DFT results

When the gas-phase dissociative ionization e⁻ + Ti(OtBu) → Ti⁺ + OtBu + 2 e⁻ is calculated with ωB97M-V//ωB97X-D3(BJ) (remark: not checked against measurements; unsure, as CCSD(T) disagrees; a ground state's spin is unsure), the thermochemical threshold energy at 0 K is 10.58 eV. We ran B2GP-PLYP-D3(BJ)//ωB97X-D3(BJ) on the gas-phase dissociative electron attachment e⁻ + Zr(OMe)3(SMe) → Zr(OMe)3⁻ + SMe (remark: not checked against measurements) and found that its thermochemical threshold energy at 0 K is 3.41 eV. We ran B2GP-PLYP-D3(BJ)//ωB97X-D3(BJ) on the gas-phase dissociative electron attachment e⁻ + InMeF → InF⁻ + CH3 (remark: not checked against measurements) and found that its thermochemical threshold energy at 0 K is 0.24 eV. When the gas-phase dissociative electron attachment e⁻ + SiMe(NH2)2 → Si(NH2)2 + CH3⁻ is calculated with B2GP-PLYP-D3(BJ)//ωB97X-D3(BJ) (remark: not checked against measurements), the thermochemical threshold energy at 0 K is 1.67 eV. When the CI + Br⁺ + 2e⁻ channel in the electron ionization of gas-phase CBrI is calculated with CCSD(T)//ωB97X-D3(BJ), the thermochemical threshold energy at 0 K is 14.34 eV. When the gas-phase dissociative ionization e⁻ + GeH3Cl → GeH3 + Cl⁺ + 2 e⁻ is calculated with CCSD(T)//ωB97X-D3(BJ) (remark: not checked against measurements), the thermochemical threshold energy at 0 K is 16.98 eV. When the gas-phase dissociative electron attachment e⁻ + ReO2Me → Re(O)Me⁻ + O is calculated with r2SCAN-D4//ωB97X-D3(BJ) (remark: not checked against measurements; a ground state's spin is unsure), the thermochemical threshold energy at 0 K is 6.14 eV. When the dissociative attachment of a free electron to BH₂ (gas phase, products BH⁻ and H) is calculated with r2SCAN-D4//ωB97X-D3(BJ) (remark: not checked against measurements), the thermochemical threshold energy at 0 K is 3.40 eV. When electron-impact ion-pair formation from gas-phase SiHBr₂I giving SiBr₂I⁺ and H⁻ is calculated with CCSD(T)//ωB97X-D3(BJ) (remark: not checked against measurements), the thermochemical threshold energy at 0 K is 10.40 eV. When electron-impact ion-pair formation from gas-phase Ru(O)H giving RuH⁺ and O⁻ is calculated with ωB97M-V//ωB97X-D3(BJ) (remark: not checked against measurements; a ground state's spin is unsure), the thermochemical threshold energy at 0 K is 11.47 eV. We ran r2SCAN-D4//ωB97X-D3(BJ) on the dissociative attachment process e + SI₂ → I⁻ + SI in the gas phase (remark: not checked against measurements) and found that its thermochemical threshold energy at 0 K is -1.46 eV. When the ZrF₃(OH₂) + F⁺ + 2e⁻ channel in the electron ionization of gas-phase ZrF₄(OH₂) is calculated with r2SCAN-D4//ωB97X-D3(BJ) (remark: not checked against measurements), the thermochemical threshold energy at 0 K is 24.24 eV.